KNaGeF6 in F-43m
functional: DFT (PBE)
remark: doubtful
harmonic mean of the directional hole effective masses: 4.856 mₑ

Sc3Al2N5 in Immm
functional: DFT (PBEsol)
harmonic mean of the directional hole effective masses: 0.404 mₑ
arithmetic mean of the Voigt and Reuss shear moduli: 161.8 GPa
Young's modulus (Voigt–Reuss–Hill average): 392.2 GPa